compound  space group  case  functional  calculated E_gap [eV]
SnGeSeTe  -  sheet, +1.6% uniaxial strain along a shortest lattice vector  HSE06@PBE  0.9
CsInS3  P21/c  -  DFT-PBEsol  2.0